rev-vdW-DF2//r2SCAN+rVV10 run on amorphous HfO2 (6.7 F nm⁻²), reaction Hf(Me2amd)* + 3 F* → Hf vacancy + HfF3(Me2amd)(g) (Me2amd = N,N'-dimethylacetamidinate) at a top Hf atom (originally bonded to 5 F and 1 O), in-plane supercell area: 1.19 nm2 (remark: not checked against measurements; one patch of a glass that a learned potential made; the surface is metastable, as it has a lower form) finished: ΔE_des of the etch product = 3.59 eV
RPBE//r2SCAN+rVV10 run on (01-12) surface of α-AlF3 at its pentacoordinate site, reaction AlH* + 2 F* → Al vacancy + AlHF2(g) at a top Al atom (originally bonded to 5 F), in-plane supercell area: 1.92 nm2 (remark: not checked against measurements; a state may be metastable) finished: ΔE_des of the etch product = 2.82 eV
HSE06-D3(BJ)//r2SCAN+rVV10 run on surface-fluorinated α-Al2O3(0001), 15.3 F nm⁻², reaction Al(acnac)* + 2 F* → Al vacancy + AlF2(acnac)(g) (acnac = 4-iminopent-2-en-2-olate) at a top Al atom (originally bonded to 3 O and 3 F), in-plane supercell area: 1.37 nm2 (remark: not checked against measurements) finished: ΔE_des of the etch product = 2.02 eV
rev-vdW-DF2//r2SCAN+rVV10 run on m-HfO2(-111) fluorinated to 18.3 F per nm², reaction Hf(NMe2)2* + 2 F* → Hf vacancy + HfF2(NMe2)2(g) at a top Hf atom (originally bonded to already come out onto the surface, 6.3 Å from its site, and has 6 F), rebuilt surface structure, A_cell = 1.31 nm² (remark: not checked against measurements; the surface has many rebuilt forms, and lower ones may exist; the surface is metastable, as it has a lower form) finished: ΔE_des of the etch product = 2.36 eV
RPBE//r2SCAN+rVV10 run on β-ZrF4 (-111) facet, reaction Zr(CO)* + 4 F* → Zr vacancy + ZrF4(CO)(g) at a top Zr atom (originally bonded to 6 F), in-plane supercell area: 1.80 nm2 (remark: not checked against measurements) finished: ΔE_des of the etch product = 0.23 eV
HSE06-D3(BJ)//r2SCAN+rVV10 run on fluorinated w-ZnO(10-10) (11.9 F/nm²), reaction ZnBr2* → Zn vacancy + ZnBr2(g) at a top Zn atom (originally bonded to 4 F and 1 O), in-plane supercell area: 1.34 nm2 (remark: not checked against measurements; a state may be metastable; the surface is metastable, as it has a lower form) finished: ΔE_des of the etch product = 2.40 eV
RPBE//r2SCAN+rVV10 run on β-ZrF4 (100) facet, reaction Zr(hfac)3* + F* → Zr vacancy + ZrF(hfac)3(g) at a top Zr atom (originally bonded to 6 F), in-plane supercell area: 1.54 nm2 (remark: not checked against measurements; a state may be metastable; crowded by its periodic images) finished: ΔE_des of the etch product = -3.28 eV